Simulation summary

Within optB88-vdW//rev-vdW-DF2, the dissociation of AlH(CH$_{3}$)$_{2}$* into AlH(CH$_{3}$)* and CH$_{3}$* on the Al-terminated Al$_{3}$Ta(110) slab precovered by CH$_{3}$O at 8.6 per nm² (surface cell area 1.4 nm²) (remark: the same calculation in rev-vdW-DF2 missed its lab check on clean surfaces' barriers; the layer has a lower arrangement that the search missed; the surface itself rearranges; the layer rearranges into a higher form than its reference, and a lower one may exist; only an estimate, as no saddle converged) is found to have an E$_{a}$,app (from the gas-phase reactant) of 0.41 eV.

the reaction Si$_{2}$Cl$_{6}$* → 2 SiCl$_{3}$* on Si-terminated TaSi$_{2}$(10$\bar{1}$2) precovered with 17.7 Ta per nm² (surface cell area 1.53 nm²) was studied in optB88-vdW//rev-vdW-DF2 (remark: the same calculation in rev-vdW-DF2 missed its lab check on clean surfaces' barriers; the layer has a lower arrangement that the search missed; only an estimate, as no saddle converged; a reactant or product has no intact minimum), where its E$_{a}$,app (from the gas-phase reactant) equals -1.91 eV.